Calculated properties

crystal	symmetry	case	theory	remark	result
CaNb2Pt2	Fmmm, orthorhombic	-	rev-vdW-DF2	-	average DOS within approximately ±0.4 eV of the Fermi level 1.046 states/eV per atom
HfCoIn5	P4/mmm, tetragonal	neutral In vacancy (VIn) (12-fold site), 28-atom cell	PBEsol	-	average DOS within approximately ±0.4 eV of the Fermi level 0.459 states/eV per atom
Zr2AuAg	I4/mmm, tetragonal	-	r²SCAN+SOC	-	average DOS within approximately ±0.4 eV of the Fermi level 0.936 states/eV per atom
ZrTaSeTe3	P3m1, trigonal	neutral Te-on-Ta antisite (TeTa), 24-atom cell	rev-vdW-DF2	-	average DOS within approximately ±0.4 eV of the Fermi level 0.448 states/eV per atom
Ir2Ni3Cu3Al8	P4mm, tetragonal	Zn dopant on a Cu site (ZnCu) (next to 8 Al, 1 Cu and 5 Ir), 1 in 6	r²SCAN+SOC	-	average DOS within approximately ±0.4 eV of the Fermi level 0.326 states/eV per atom
ScHfCu	I4mm, tetragonal	neutral Hf self-interstitial (Hf_i), 27-atom cell	LDA	-	average DOS within approximately ±0.4 eV of the Fermi level 1.024 states/eV per atom
HfZrZn4	F-43m	neutral Zr vacancy, 24-atom cell	r²SCAN	-	average DOS within approximately ±0.4 eV of the Fermi level 0.718 states/eV per atom
δ-Al3Ni2	-	Mo dopant on an Al site (MoAl) (6-fold site), 1 in 18	r²SCAN	-	average DOS within approximately ±0.4 eV of the Fermi level 0.345 states/eV per atom
Ru2PtCuAl2	Cmmm, orthorhombic	neutral Al-on-Cu antisite (AlCu), 24-atom cell	rev-vdW-DF2	-	average DOS within approximately ±0.4 eV of the Fermi level 0.681 states/eV per atom
Mg4GaSn3	P4/mmm, tetragonal	neutral Sn vacancy (VSn) (site 1 of 2), 32-atom cell	PBEsol	doubtful	average DOS within approximately ±0.4 eV of the Fermi level 0.428 states/eV per atom
Zr4C2O	P-1, triclinic	N dopant on a C site (NC), 1 in 10	r²SCAN	-	average DOS within approximately ±0.4 eV of the Fermi level 0.336 states/eV per atom
Mg2Pt3Si	R-3m	-	HSE06	-	average DOS within approximately ±0.4 eV of the Fermi level 0.203 states/eV per atom
Na16Ba6N	Im-3m, cubic	neutral Na vacancy (VNa) (6-fold site), 46-atom cell	HSE06	-	average DOS within approximately ±0.4 eV of the Fermi level 0.670 states/eV per atom
Ti8N4O	P-4m2	neutral N interstitial, 26-atom cell	PBEsol	-	average DOS within approximately ±0.4 eV of the Fermi level 0.546 states/eV per atom
CaPd4Sn2	I4/mcm, tetragonal	-	HSE06	-	average DOS within approximately ±0.4 eV of the Fermi level 0.319 states/eV per atom
La5Ti2O12	C2/m, monoclinic	neutral La vacancy (VLa) (site 2 of 3), 38-atom cell	r²SCAN+SOC	-	average DOS within approximately ±0.4 eV of the Fermi level 0.884 states/eV per atom
HfTiW2As4	Cm, monoclinic	-	LDA	-	average DOS within approximately ±0.4 eV of the Fermi level 0.438 states/eV per atom
MgZrCu4	F-43m, cubic	neutral Mg vacancy (VMg), 24-atom cell	GAM	-	average DOS within approximately ±0.4 eV of the Fermi level 0.563 states/eV per atom
Ti3Nb2Ge3	P63/mcm, hexagonal	vanadium dopant on a Ti site, 1 in 12	HSE06	-	average DOS within approximately ±0.4 eV of the Fermi level 0.443 states/eV per atom; spin polarisation near the Fermi level 0.40 %; maximum spin magnetic moment on a single atom 2.056 μ_B
TbRu4P12	Im-3, cubic	-	rMS-RPBEl	-	average DOS within approximately ±0.4 eV of the Fermi level 0.373 states/eV per atom; spin polarisation near the Fermi level -58.21 %; maximum spin magnetic moment on a single atom 5.711 μ_B
LaZnIn	P63mc, hexagonal	Cd dopant on an In site (CdIn), 1 in 8	HSE06	-	average DOS within approximately ±0.4 eV of the Fermi level 0.459 states/eV per atom
Nb8RhCo2Sb4	I-42m	-	r²SCAN	-	average DOS within approximately ±0.4 eV of the Fermi level 0.731 states/eV per atom
Sr2IrAuC	P4/mmm, tetragonal	-	r²SCAN	-	average DOS within approximately ±0.4 eV of the Fermi level 0.334 states/eV per atom
La5Sn2O12	C2/m, monoclinic	Al dopant on a Sn site (AlSn), 1 in 4	HSE06	-	average DOS within approximately ±0.4 eV of the Fermi level 0.707 states/eV per atom
YTiPt	P-62m, hexagonal	-	r²SCAN+D3(BJ)	-	average DOS within approximately ±0.4 eV of the Fermi level 0.916 states/eV per atom
NbWMo2Si2Ge6	Imm2	-	PBEsol	-	average DOS within approximately ±0.4 eV of the Fermi level 0.298 states/eV per atom; formation energy referenced to the Amm2 phases of WMoSiGe3 and NbMoSiGe3 -0.718 meV per atom
MgSc2In	P4/mmm	Cd substituting for In, 1 in 8	PBEsol	-	average DOS within approximately ±0.4 eV of the Fermi level 0.897 states/eV per atom
Co2Al5	P63/mmc	Rh substituting for Co (6-fold site), 1 in 8	r²SCAN+rVV10	doubtful: the average over energy may be far from the value at the Fermi level itself, and can even change the other way	average DOS within approximately ±0.4 eV of the Fermi level 0.242 states/eV per atom
Cu3Au-type PtNi3	-	Al dopant on a Ni site (AlNi), 1 in 24	r²SCAN	-	average DOS within approximately ±0.4 eV of the Fermi level 1.090 states/eV per atom; spin polarisation near the Fermi level -70.06 %; total spin moment ms of the cell 20.95 μ_B; maximum spin magnetic moment on a single atom 0.908 μ_B
β-Ti3Au	-	Si dopant on an Au site (SiAu), 1 in 8	HSE06	-	average DOS within approximately ±0.4 eV of the Fermi level 0.589 states/eV per atom
ordered HfS1.2Te0.8	P3m1, trigonal	-	OFR2	doubtful: the average over energy may be far from the value at the Fermi level itself, and can even change the other way	average DOS within approximately ±0.4 eV of the Fermi level 0.244 states/eV per atom
ScZrSi	P4/nmm, tetragonal	-	LDA (VWN)	-	average DOS within approximately ±0.4 eV of the Fermi level 0.829 states/eV per atom